{"formula": "GeSi2N4", "sg": "R3m", "case": "neutral Ge-on-Si antisite (6-fold site), 28-atom supercell", "xc": "GGA-PBEsol", "calculated widest gap near the Fermi level [eV]": 2.397, "calculated gap between filled and empty levels [eV]": 2.397}
{"formula": "Si6GeSn5", "sg": "P3m1", "case": "Sb atom occupying a Sn lattice site (site 5 of 5), 1/15 substitution", "xc": "GGA-PBE", "calculated gap between filled and empty levels [eV]": 0.000}
{"formula": "monoclinic hafnium oxide", "sg": "P21/c", "case": "neutral missing O atom (4-fold site), O-rich limit, 24-atom supercell", "xc": "AM05", "remark": "doubtful: it includes the strain energy of another functional's geometry", "defect formation energy [eV]": 6.49}
{"formula": "ScGe2NbTe8", "sg": "Cm", "xc": "r2SCAN meta-GGA", "calculated band gap [eV]": 0.00}
{"formula": "MgSn5O6", "sg": "Pmm2", "xc": "r2SCAN+rVV10", "calculated smallest direct gap [eV]": 1.774}
{"formula": "RbCsClI", "sg": "R3m", "case": "(11-20) face, 7.7 Å thick film", "xc": "LAK", "electron affinity [eV]": 1.51}
{"formula": "tin dioxide (SnO2)", "sg": "P3121", "lab value": "SnO2 (tetragonal, P42/mnm): formation enthalpy -2.006 eV/atom (298 K)", "xc": "MACE-MPA-0+D3(BJ) (machine-learned potential)", "energy of formation [eV per atom]": -1.53}
{"formula": "Ag3TeS3Cl", "sg": "R3m", "xc": "PET-OMat-S+D3(BJ) (machine-learned potential)", "volume [Å³ per atom]": 24.2}
{"formula": "zinc-blende AlAs", "sg": "F-43m", "case": "(110) surface, 6.1 Å film", "lab value": "AlAs (F-43m): ionisation energy 6 eV", "xc": "PBE+D3", "ionization potential [eV]": 5.41}
{"formula": "titanium monosilicide (TiSi)", "sg": "Cmmm", "case": "(010) face, 8.3 Å thick film", "xc": "GGA-PBE", "density of states within about 0.2 eV of the Fermi level [states/eV per atom]": 0.848}
{"formula": "Ni-In compound NiIn2", "sg": "I4/mcm", "case": "(101) face, 4.2 Å thick film", "xc": "r2SCAN meta-GGA", "work function [eV]": 4.17}
{"formula": "ZrPtSe2Te2", "sg": "Pm", "xc": "PBE+D3(BJ)", "energy of formation [eV per atom]": -0.72}
{"formula": "CoIrGeSi", "case": "(100) film, about 14 Å thick, orientation given in the ordered crystal's axes, with titanium in place of the outermost germanium", "xc": "GGA-PBE", "mean distance to the nearest neighbour [Å]": 2.370, "height between the outermost atoms [Å]": 12.62, "distance from a replaced site to the nearest atom of the rest of the film [Å]": 2.367}
{"formula": "zirconium tantalum carbide Zr2TaC3", "sg": "P-3m1", "xc": "r2SCAN meta-GGA", "calculated band gap [eV]": 0.00}
{"formula": "SnGe", "sg": "P63mc", "xc": "GGA-PBE", "lattice constant a [Å]": 4.385, "lattice constant c [Å]": 7.198, "density [g/cm³]": 5.301, "mean distance to the nearest neighbour [Å]": 2.687, "mean distance from Sn to its 4 nearest neighbours [Å]": 2.690}
{"formula": "Li3SbO4", "sg": "I4/mmm", "case": "(100) surface, 10.4 Å film", "xc": "DFT-LDA", "remark": "doubtful: it includes the strain energy of another functional's geometry", "surface energy [J/m²]": 0.89}
{"formula": "zinc-blende mercury telluride", "case": "(110) face, 4.6 Å thick film", "xc": "GGA-PBEsol", "surface energy [J/m²]": 0.15}
{"formula": "AlGaPSb", "sg": "R3m", "case": "Ge atom occupying a P lattice site, 1/7 substitution", "xc": "MACE-MPA-0 (machine-learned potential)", "substitution energy [eV]": 0.84}
{"formula": "titanium niobium carbide TiNbC2", "sg": "R-3m", "xc": "r2SCAN meta-GGA", "lattice constant a [Å]": 3.121, "lattice constant c [Å]": 15.26, "density [g/cm³]": 6.380, "mean distance to the nearest neighbour [Å]": 2.197, "shortest distance between two atoms [Å]": 2.190}
{"formula": "distrontium cuprate (Sr2CuO3)", "sg": "Immm", "case": "(001) face, 6.3 Å thick film", "xc": "GGA-PBE", "work function [eV]": 1.98}
{"formula": "gallium phosphide (GaP)", "case": "neutral Ga-on-P antisite, 32-atom supercell", "xc": "r2SCAN meta-GGA", "mean outward shift of the defect site's first shell of neighbours [Å]": 0.063, "largest shift of a host atom [Å]": 0.063}
{"formula": "Li2NaAgS2", "sg": "P-4m2", "case": "Mg substituting for Li (site 2 of 2), 1 in 8", "xc": "GGA-PBE", "lattice constant a [Å]": 4.388, "lattice constant c [Å]": 6.080, "mean distance from the doped site to its 4 nearest neighbours [Å]": 2.612, "change in volume per atom [%]": 2.946}
{"formula": "indium bismuthide (InBi)", "sg": "P4/nmm", "case": "Sn atom occupying a Bi lattice site, dopant: Sn, 25%", "xc": "DFT-LDA", "density of states within about 0.4 eV of the Fermi level [states/eV per atom]": 0.435}
{"formula": "rock-salt InN", "sg": "Fm-3m", "case": "(110) surface, 6.7 Å film", "xc": "GGA-PBE", "density of states within about 0.2 eV of the Fermi level [states/eV per atom]": 0.203}